Compound & Symmetry & System & Method & Lowest optical-branch frequency at the BZ center (negative for an imaginary mode) [1/cm] \\
\hline
lutetium lead iodide (Lu$_2$PbI$_2$) & R-3m & (0001)-plane biaxial strain: -2.25% & r2SCAN+D3(BJ) & 56.53 \\